[r²SCAN] Sr2Ag3InAl4 (space group P-4m2): zz component of the Sr electric-field-gradient tensor in its principal axis system = 2.69 ×10²¹ V/m², Sr quadrupolar asymmetry parameter η_Q = 0.38, magnitude of the Sr quadrupole coupling constant = 19.9 MHz, highest NQR transition frequency for Sr = 3.27 MHz, zz component of the In electric-field-gradient tensor in its principal axis system = -6.78 ×10²¹ V/m², In quadrupolar asymmetry parameter η_Q = 0.00
[r²SCAN] Sc4Ru5Al (space group P4/mmm): zz component of the Al electric-field-gradient tensor in its principal axis system = -0.65 ×10²¹ V/m², Al quadrupolar asymmetry parameter η_Q = 0.00, magnitude of the Al quadrupole coupling constant = 2.32 MHz, highest NQR transition frequency for Al = 0.696 MHz
[r²SCAN] Sr2Fe2Ge2N (space group C2/m): zz component of the Sr electric-field-gradient tensor in its principal axis system = -1.42 ×10²¹ V/m², Sr quadrupolar asymmetry parameter η_Q = 0.89, magnitude of the Sr quadrupole coupling constant = 10.5 MHz, highest NQR transition frequency for Sr = 1.63 MHz, zz component of the Fe electric-field-gradient tensor in its principal axis system = -4.04 ×10²¹ V/m², Fe quadrupolar asymmetry parameter η_Q = 0.04
[r2SCAN+rVV10] BaSr3Cl8 (space group I4/mmm): zz component of the Ba electric-field-gradient tensor in its principal axis system = 0.00 ×10²¹ V/m², zz component of the Cl electric-field-gradient tensor in its principal axis system = -1.02 ×10²¹ V/m², Cl quadrupolar asymmetry parameter η_Q = 0.18, magnitude of the Cl quadrupole coupling constant = 2.01 MHz, highest NQR transition frequency for Cl = 1.01 MHz
[r2SCAN+rVV10] Ba4OCl6 (space group P63mc): zz component of the O electric-field-gradient tensor in its principal axis system = 0.82 ×10²¹ V/m², O quadrupolar asymmetry parameter η_Q = 0.00, magnitude of the O quadrupole coupling constant = 0.507 MHz, highest NQR transition frequency for O = 0.152 MHz
[r²SCAN] Sr2PtAu3Zn4 (space group P-4m2): zz component of the Sr electric-field-gradient tensor in its principal axis system = 0.61 ×10²¹ V/m², Sr quadrupolar asymmetry parameter η_Q = 0.72, magnitude of the Sr quadrupole coupling constant = 4.50 MHz, highest NQR transition frequency for Sr = 0.718 MHz
[r2SCAN+rVV10] C16H16N2O5S (space group P-1): zz component of the S electric-field-gradient tensor in its principal axis system = 4.99 ×10²¹ V/m², S quadrupolar asymmetry parameter η_Q = 0.19, magnitude of the S quadrupole coupling constant = 8.38 MHz, highest NQR transition frequency for S = 4.22 MHz
[r²SCAN] Ti9ZnGa2 (space group P4/mmm): zz component of the Zn electric-field-gradient tensor in its principal axis system = -0.18 ×10²¹ V/m², Zn quadrupolar asymmetry parameter η_Q = 0.00, magnitude of the Zn quadrupole coupling constant = 0.532 MHz, highest NQR transition frequency for Zn = 0.160 MHz, zz component of the Ga electric-field-gradient tensor in its principal axis system = -0.48 ×10²¹ V/m², Ga quadrupolar asymmetry parameter η_Q = 0.00